Calculated properties

crystal; space group; theory; result
alpha-osmium tetraphosphide; -; r2SCAN; "electron effective mass m_e* along the b direction 0.43 m_e; effective mass of electrons at an angle of 12° to the crystallographic a axis 0.50 m_e; electron effective mass m_e* at 12° from the (001) normal 0.99 m_e"
SrLa2Sc2O7; I4/mmm; r2SCAN; "ab-plane effective electron mass 0.89 m_e; electron effective mass along the c axis 2.4 m_e"
KLiPaSe3; Cmcm; r2SCAN+rVV10; "electron m* (∥ a) 3.4 m_e; electron effective mass along the c axis 11 m_e; electron effective mass m_e* along the b direction 14 m_e"
Lu2Si2O7; P21/c; r2SCAN; "electron effective mass m_e* along the b direction 0.47 m_e; effective electron mass at 25° to the c direction 0.47 m_e; electron eff. mass (25° off the (100) normal) 0.49 m_e"
CaBi2S4; Cmcm; r2SCAN+rVV10; "electron m* (∥ a) 0.16 m_e; electron effective mass m_e* along the b direction 0.31 m_e; electron effective mass along the c axis 1.3 m_e"
CuPd2F6; P42/mnm; r2SCAN; "ab-plane effective electron mass 2.5 m_e; electron effective mass along the c axis 21 m_e"
Cs2Hg2CrBr4; I4/mmm; r2SCAN+rVV10; "ab-plane effective electron mass 4.8 m_e; electron effective mass along the c axis 9.3 m_e"
C10H8Ag3ClN2O4S2; C2/c; r2SCAN+rVV10; "electron effective mass m_e* along the b direction 2.5 m_e; effective electron mass at 8° to the c direction 3.0 m_e; electron eff. mass (8° off the (100) normal) 12 m_e"
ordered RbTe0.5S0.5; Pnma; r2SCAN+rVV10; "electron m* (∥ a) 1.1 m_e; electron effective mass along the c axis 1.4 m_e; electron effective mass m_e* along the b direction 2.0 m_e"
phosphoric anhydride; P41212; r2SCAN; "ab-plane effective electron mass 0.55 m_e; electron effective mass along the c axis 0.49 m_e"
KMoF4; P-1; r2SCAN+U; "electron effective mass m_e* at 5° to [110] 0.98 m_e; electron effective mass m_e* at 11° to [1−10] 1.4 m_e"
Cs3Tl3PbCl8; R-3m; r2SCAN+rVV10; "ab-plane effective electron mass 0.48 m_e; electron effective mass along the c axis 1.0 m_e"
C5H4N4S; Ibam; r2SCAN+rVV10; "electron effective mass along the c axis 2.5 m_e; electron m* (∥ a) 2.5 m_e; electron effective mass m_e* along the b direction 5.3 m_e"
TlNpSbO6; Imma; r2SCAN; "electron effective mass m_e* along the b direction 1.0 m_e; electron m* (∥ a) 1.0 m_e; electron effective mass along the c axis 1.1 m_e"
Zr6CI14; Cmce; r2SCAN+rVV10; "electron m* (∥ a) 0.74 m_e; electron effective mass m_e* along the b direction 0.92 m_e; electron effective mass along the c axis 1.8 m_e"
AlCrF5; Immm; r2SCAN+U; "electron m* (∥ a) 1.8 m_e; electron effective mass m_e* along the b direction 2.3 m_e; electron effective mass along the c axis 3.0 m_e"